crystal & case & method & remark & result \\
\hline
a free-standing (101) film of 8 cation layers cut from polar orthorhombic (Pca21) ZrO2 & polar axis c, with 2 × (OH⁻ added on the positive face and H⁺ added on the negative face) per 37 Å² cell & r²SCAN+rVV10 & not checked against measurements; it may have no barrier to the lower form; sensitive to the arrangement of H; only metastable; the k-mesh can miss a band edge & ionization potential (IP) on the positive-polarization side 5.69 eV; ionization potential of the negatively polarized surface 5.45 eV; electron affinity (positive polarization face) 1.72 eV; depth of the conduction band minimum below the vacuum level of the negative polar face 1.48 eV; calculated energy gap (counting any surface states) 3.97 eV \\
t-Hf$_{0.5}$Zr$_{0.5}$O$_2$ (100) slab in vacuum (P42/nmc, 8 cation layers) & indexed on a 3.6 × 3.6 × 5.2 Å cell, Hf and Zr in alternate planes, with 1 × (O replaced by 2 F) on each face per 37 Å² cell & r²SCAN+rVV10 & not checked against measurements; it may have no barrier to the lower form; only metastable; the k-mesh can miss a band edge & average ionization potential of the two surfaces 8.26 eV; E$_{ea}$ averaged over the two sides 3.64 eV; calculated energy gap (counting any surface states) 4.62 eV \\
t-HfO$_2$ (101) slab in vacuum (P42/nmc, 3 cation layers) & indexed on a 3.6 × 3.6 × 5.2 Å cell, in-plane lattice relaxed, with areas as cut, bare & one-shot HSE06 on r²SCAN+rVV10 orbitals and geometries & not checked against measurements; the film left that phase as it relaxed, and what it became depends on the search; the k-mesh can miss a band edge & average ionization potential of the two surfaces 8.37 eV; E$_{ea}$ averaged over the two sides 2.35 eV; calculated energy gap (counting any surface states) 6.02 eV \\